GGA-PBEsol run on Pb2NbTiO6 (space group I4mm) finished: theoretical density = 8.558 g/cc, average distance from each atom to its closest neighbor = 2.122 Å, unit cell dimension a = 5.633 Å, unit cell dimension c = 7.963 Å, average nearest-neighbor distance at the 6-coordinate Nb site = 2.004 Å
DFT-LDA run on ZrNbO4 (space group P-4m2) finished: formation energy from the elements = -3.29 eV/atom
r²SCAN run on Mg2Zn2S3Se (space group P3m1) finished: average volume per atom = 21.9 Å3/atom
GGA-PBE run on Ga2Al2Sb3As (space group R3m) finished: bulk elastic modulus = 49 GPa